Calculated properties

SrAgGe$_{2}$O$_{6}$ (space group C2/c) by HSE06 hybrid DFT → calculated VBM–CBM gap 2.0 eV
ordered HfI$_{1.5}$Br$_{1.5}$ (space group P-62m) by r2SCAN+rVV10 → formation energy -1.2 eV per atom
LiPbMnO$_{4}$ (space group Imma) by r2SCAN+U → Mn spin moment magnitude (with SOC) 3.39 Bohr magnetons
Cs$_{5}$InBr$_{6}$ (space group C2/m) by r2SCAN meta-GGA → r2SCAN band gap without spin-orbit coupling 4.07 eV